Computed values

With r²SCAN+rVV10, we obtain for the band of the O-H stretch of weakly hydrogen-bonded OH bonded to Si (one mode per cell) at the reacting site before the step O-SiMe3* + GaMe3 → O-GaMe2* + SiMe4 (earlier: SiMe3(NMe2) binds at O-H and loses NMe2 as HNMe2) on hydroxylated α-cristobalite SiO2(101) (single silanols, 4.9 OH/nm²) (1.6 nm² cell) (remark: such values missed their lab check in r2SCAN+rVV10) a harmonic frequency of 3760 1/cm and a vibrational wavenumber in the harmonic approximation with hydrogen exchanged for deuterium of 2739 1/cm.
Calculations on the complex formed by Ga-site Si and Ga-site Fe in GaN (charge 0, C1 symmetry, local vibrational mode: the 4th highest of 8, mainly a stretch of N-Si) with r2SCAN meta-GGA (remark: may lie within the host's longitudinal optical band) yield a harmonic vibrational frequency of 758 1/cm and a harmonic vibrational frequency with silicon-30 substituted for the defect's silicon-28 atom of 754 1/cm.
With DFT (PBEsol), we obtain for the band of the C-O stretch of CO bonded to Ru (the lower in wavenumber of 2 such; one mode per cell) at the reacting site after the step Ru(dmbd)(CO)3 → Ru(dmbd)(CO)2* + CO (dmbd = 2,3-dimethylbutadiene) on NH2/NH-terminated β-Si3N4(0001) (6.0 NH2 nm⁻², 6.0 NH nm⁻²) (1.5 nm² cell) (remark: such values missed their lab check in r2SCAN+rVV10; the product may have lower forms) a harmonic frequency of 1910 1/cm.